r2SCAN+U gives LiYMo3O8 [#156] (remark: without LO-TO splitting) a top zone-centre optical mode of 784 cm-1.

r²SCAN gives La4Si2O7S3 [#141] an average vibrational frequency of the lanthanum atoms of 126 cm-1, an average vibrational frequency of the silicon atoms of 578 cm-1, an average vibrational frequency of the oxygen atoms of 470 cm-1 and an average vibrational frequency of the sulfur atoms of 206 cm-1.

r2SCAN with spin–orbit coupling gives electron carriers in BeSe [#136] a peak thermoelectric power factor per relaxation time at 600 K for a thermopower magnitude of 100 μV/K or more of 16 ×10¹⁰ W/(m K² s) and a peak thermoelectric power factor per relaxation time at 900 K for a thermopower magnitude of 100 μV/K or more of 39 ×10¹⁰ W/(m K² s).

r²SCAN gives NbO2F [#46] a max. EO coefficient r_ij of 62.3 pm/V, a largest product of the cubed refractive index and the Pockels coefficient of 664 pm/V and a maximum electro-optic figure of merit n³r/ε (ε along the field) of 18.3 pm/V.

HSE06 with spin–orbit coupling predicts that holes in matlockite-type BaClF [P4/nmm] has a largest ratio of power factor to scattering time at 300 K of 9.6 ×10¹⁰ W/(m K² s), a largest ratio of power factor to scattering time at 600 K of 22 ×10¹⁰ W/(m K² s) and a largest ratio of power factor to scattering time at 900 K of 27 ×10¹⁰ W/(m K² s).

HSE06 with spin–orbit coupling predicts that valence-band holes in MgAl2Si6O16 [#1] (remark: The holes are so heavy that they may hop rather than move in bands, which the calculation assumes) has a thermopower at 900 K for a doping level of 1e+18 cm⁻³ of 815 μV K⁻¹, a thermopower at 900 K for a doping level of 1e+19 cm⁻³ of 616 μV K⁻¹, a thermopower at 900 K for a doping level of 1e+20 cm⁻³ of 418 μV K⁻¹ and a thermopower at 900 K for a doping level of 1e+21 cm⁻³ of 222 μV K⁻¹.

r2SCAN+U gives spodiosite-type Ca2CrO4Cl an average vibrational frequency of the calcium atoms of 194 cm-1, an average vibrational frequency of the chromium atoms of 397 cm-1, an average vibrational frequency of the chlorine atoms of 150 cm-1 and an average vibrational frequency of the oxygen atoms of 429 cm-1.

r2SCAN+U predicts that BiNi2InO6 [#146] (remark: without LO-TO splitting) has a top zone-centre optical mode of 607 cm-1.